DFT results

We ran rVV10 on monoclinic Sn<sub>3</sub>S<sub>5</sub>Se (No. 8) (remark: doubtful) and found that its mean electron effective mass is 0.36 m_e.
When monoclinic NaLiZn<sub>2</sub>I<sub>6</sub> (No. 8) is calculated with PBEsol+D3, the mean electron effective mass is 0.34 m_e.
When monoclinic Ba<sub>2</sub>Cu<sub>2</sub>SSe<sub>2</sub> (No. 12) is calculated with GGA-PBEsol (remark: doubtful), the mean electron effective mass is 0.32 m_e.
When RbNa2P (Fm-3m) is calculated with DFT-LDA, the mean electron effective mass is 0.09 m_e.
When trigonal SrMgAsH (No. 156) is calculated with DFT-LDA (remark: doubtful: it relaxed to a cell whose proportions differ from the given one's by over 8%), the mean electron effective mass is 0.32 m_e.
We ran r²SCAN on orthorhombic P<sub>2</sub>Se<sub>5</sub> (No. 43) (remark: doubtful) and found that its mean electron effective mass is 1.10 m_e.
When BeMgCd2Se4 (P-42m) is calculated with r²SCAN, the mean electron effective mass is 0.17 m_e.
When rhombohedral SrTl<sub>2</sub>O<sub>2</sub> (No. 166) is calculated with r²SCAN+D3(BJ), the mean electron effective mass is 0.26 m_e.
When tetragonal LiGaSe<sub>2</sub> (No. 115) is calculated with HISS, the mean electron effective mass is 0.20 m_e.
When rhombohedral MgZn<sub>3</sub>S<sub>2</sub>Te<sub>2</sub> (No. 160) is calculated with v2-sregTM, the mean electron effective mass is 0.17 m_e.
We ran r²SCAN+D3(BJ)-ATM on Na2LiInCl6 (R3) and found that its mean electron effective mass is 0.89 m_e.
We ran r²SCAN on SrMo2O4 (I41/amd) and found that its mean electron effective mass is 0.83 m_e.
When cubic Pb<sub>6</sub>SiO<sub>8</sub> (No. 216) is calculated with r²SCAN, the mean electron effective mass is 0.46 m_e.
We ran r²SCAN on orthorhombic Ca<sub>3</sub>ZnO<sub>4</sub> (No. 65) and found that its mean electron effective mass is 0.36 m_e.
We ran r²SCAN+D4 on tetragonal Mg<sub>5</sub>Se<sub>2</sub>Te<sub>3</sub> (No. 119) and found that its mean electron effective mass is 0.22 m_e.
We ran DFT-LDA on monoclinic Mg<sub>2</sub>Al<sub>3</sub>InO<sub>8</sub> (No. 8) and found that its mean electron effective mass is 0.44 m_e.
We ran GGA-PBEsol on Pb4Zn2Se3Te3 (Cm) and found that its mean electron effective mass is 0.53 m_e.
We ran rev-vdW-DF2 on rhombohedral Zn<sub>2</sub>In<sub>2</sub>O<sub>5</sub> (No. 160) and found that its mean electron effective mass is 0.15 m_e.
When BaHOAt (C2/m) is calculated with r²SCAN, the mean electron effective mass is 0.30 m_e.
We ran GGA-PBEsol on rhombohedral AuBiS<sub>2</sub> (No. 166) and found that its mean electron effective mass is 0.23 m_e.
We ran DFT-LDA on orthorhombic Mg<sub>4</sub>Bi<sub>2</sub>AsPO<sub>12</sub> (No. 38) and found that its mean electron effective mass is 0.79 m_e.
When rhombohedral BaSr<sub>2</sub>V<sub>2</sub>O<sub>8</sub> (No. 160) is calculated with revTPSS, the mean electron effective mass is 2.11 m_e.
When ZnTlAlSe2STe (P1) is calculated with GGA-PBEsol, the mean electron effective mass is 0.11 m_e.
We ran HSE on monoclinic Mg<sub>2</sub>CuInSe<sub>4</sub> (No. 8) and found that its mean electron effective mass is 0.15 m_e.